{"formula": "Al6ScZrHf2", "sg": "C2", "xc": "r²SCAN", "average distance from Zr to its 13 nearest neighbors [angstrom]": 3.096, "average distance from Sc to its 13 nearest neighbors [angstrom]": 3.098}